Computed values

With transition-state theory on r2SCAN+rVV10, we obtain for the reaction Si-H + H2O → Si-OH + H2 of one molecule with one Si-H bond in a-SiC:H with 42 at.% H (modeled as Si₄₀C₄₄H₆₀) (at one 1.49 Å bond picked for a low transition state, with the attacked Si bonded to H at 1.49, C at 1.85, C at 1.93 and C at 1.97 Å, and the leaving H to 1 Si) (remark: not checked against measurements; the glass is a bond-switching model; no tunnelling or back reaction) a log10 of the attempt frequency in s⁻¹ at 900 °C, including the zero-point energy factor of 12.7.

With CCSD(T)//ωB97X-D3(BJ), we obtain for the removal of one fluorine atom from an isolated SF₂ molecule to leave SF (remark: not checked against measurements) a 0 K bond dissociation energy of 3.79 eV.

With transition-state theory on rev-vdW-DF2//r2SCAN+rVV10, we obtain for the reaction Hf(OiPr)4 → Hf(OiPr)3* + OiPr* (Hf(OiPr)4 = tetraisopropoxohafnium) on clean (111) surface of copper (1.48 nm² cell, gas at 10 Pa) (remark: this method missed its lab check on sticking probabilities) a lg(k/s⁻¹) for the reaction starting from the adsorbed state, 250 °C of 6.1.

Calculations on zinc blende Al₀.₆₇Sc₀.₃₃N doped with 16.7% Lu on the cation sites (stress-free, one quasi-random Al24Sc16Lu8N48 cell) with r2SCAN+rVV10 yield a CN_eff(N) of 3.8 and an average bond distance of N to its bonded neighbors of 1.996 Å.

Calculations on the F_O–Hᵢ complex in ordered Hf₀.₅Zr₀.₅O₂ (space group Pc) (polar orthorhombic phase, Hf and Zr in alternate (001) planes, charge -1, spin 1/2, on the O site with 1 Hf and 2 Zr at a mean 2.11 Å, about C1 symmetry, nucleus: O with 2 Zr at 2.06 to 2.17 Å and 1 Hf at 2.11 Å, 3.71 Å from the atom with the most spin) with DD-PBE0 on HSE06 geometries (remark: this charge is never the stable one) yield a Fermi contact hyperfine coupling a_iso of ¹⁷O of -2.85 MHz, a uniaxial hyperfine constant b of the oxygen-17 nucleus (A∥ = a + 2b) of -3.21 MHz, a ¹⁷O nuclear quadrupole coupling e²Qq/h of 1.52 MHz and an integrated spin magnetization in the atom's Voronoi volume of 0.040 electrons.

With B2GP-PLYP-D3(BJ)//ωB97X-D3(BJ), we obtain for dissociative electron attachment to gas-phase CF₃OCH₃ yielding F⁻ and CH₃OCF₂ (parent molecule: methyl trifluoromethyl ether) (remark: not checked against measurements) a reaction threshold energy from thermochemistry at 0 K of 1.99 eV.

Calculations on Er at the In position in indium gallium zinc oxide (space group No. 160) (1 × 10²⁰ neutral defects per cm³, ordered configuration, averaged over crystal directions) with r2SCAN + T-matrix and Boltzmann transport (remark: this method missed its lab check; the real, disordered material conducts heat much less well) yield a κ_L (300 K, boundary MFP 20 nm) of 5.42 W m-1 K-1, a κ_L (300 K, boundary MFP 100 nm) of 9.38 W m-1 K-1 and a κ_L (300 K, boundary MFP 1000 nm) of 15.5 W m-1 K-1.

With HSE06-D3(BJ)//r2SCAN+rVV10, we obtain for gaseous GaF2Cl (remark: only r2SCAN+rVV10 has a lab check's verdict) a dimerization energy per dimer, negative if bound of -1.64 eV.

With optB88-vdW//rev-vdW-DF2, we obtain for *CNC(CH₃)NCHO → *CHNC(CH₃)NC + *O over Ir(111) (remark: not checked against measurements) a reaction energy with each species adsorbed separately of 0.23 eV.

With PBEsol on HSE06 geometries, we obtain for the In_Zn–Vac_Zn complex in wurtzite ZnO (space group P6₃mc) (charge 0, spin 1/2, about C1 symmetry, nucleus: Zn with 4 O at 1.92 to 2.01 Å, 2.01 Å from the atom with the most spin) (remark: the isotropic part lacks core polarization) an isotropic part of the zinc-67 hyperfine coupling of -12.9 MHz and a Zn-67 anisotropic HFCC A_dip (A∥ = A_iso + 2A_dip) of 2.63 MHz.

With B2GP-PLYP-D3(BJ)//ωB97X-D3(BJ), we obtain for the gas-phase dissociative ionization e⁻ + ZnH(SiMe3) → Zn(SiMe3)⁺ + H + 2 e⁻ (remark: not checked against measurements) a reaction threshold energy from thermochemistry at 0 K of 8.95 eV.

Calculations on the surface reaction SiHF₂(ads) → SiHF(ads) + F(ads) on C49-TiSi₂(021) with Si termination (lattice parameters a < c < b) with harmonic transition-state theory on rev-vdW-DF2 (remark: this method missed its lab check on barriers) yield a base-10 logarithm of the forward reaction rate constant in s⁻¹ at 200 °C of 5.1, a base-10 logarithm of the forward reaction rate constant in s⁻¹ at 300 °C of 6.4, a base-10 logarithm of the forward reaction rate constant in s⁻¹ at 400 °C of 7.4 and a 300 °C reverse rate constant per site at unit coverages, log10(k/s⁻¹) of 7.4.